First-principles data

| compound | case | theory | remark | quadrupole coupling C_Q of ⁶⁷Zn [MHz] | field-gradient asymmetry η |
|---|---|---|---|---|---|
| amorphous-phase InGaZnO$_4$ | Zn atom (with a share of the trapped electrons; neighbours O at 1.99, 2.00 and 2.18 Å; nearest metal Ga at 2.51 Å; 1.81 Å from the defect) at an O vacancy (charge 0; the missing O was bonded to 1 In, 1 Ga and 2 Zn; nearest metals Ga at 1.7 Å, Zn at 1.8 Å, Zn at 2.3 Å, In at 2.4 Å and Zn at 3.2 Å) | r²SCAN | such values missed their lab check; a learned potential made the glass; the sign means little, as η is near 1 | 17.3 | 0.99 |